| compound | symmetry | system | theory | remark | result |
|---|---|---|---|---|---|
| UCr₆P₄ | P6̄m2, hexagonal | - | r2SCAN | - | distance between the nearest chromium and phosphorus atoms 2.38 Å; distance between the nearest uranium and phosphorus atoms 2.88 Å |
| K₂Zr(BO₃)₂ | R3̄m, rhombohedral | Zr on the K site (Zr_{K}), growth conditions most conducive to defect formation | r²SCAN with HSE06 band edges | - | formation energy for EF in the middle of the band gap 2.67 eV |
| orthorhombic BeSiN2 | Pna21 | interstitial Si | r²SCAN with HSE06 band edges | further charges may be stable | unpaired electron number in the q = +4 state 0.00; unpaired electron number in the q = +2 state 0.00; unpaired electron number in the q = 0 state 0.00; unpaired electron number in the q = -1 state 1; unpaired electron number in the q = -2 state 0.00 |
| B-Ta₂O₅ | C2/c, monoclinic | Li in an interstitial position (Liᵢ), growth conditions most conducive to defect formation | r²SCAN with HSE06 band edges | - | formation energy E_f of the defect with charge +1 for a Fermi level at the top of the valence band -3.70 eV; formation energy E_f of the defect with charge 0 for a Fermi level at the top of the valence band 0.96 eV |